Computed values

| compound | space group | functional | average volume per atom [Å3/atom] |
|---|---|---|---|
| monoclinic Mg6SeSTe4 | Cm | DFT (r2SCAN) | 24 |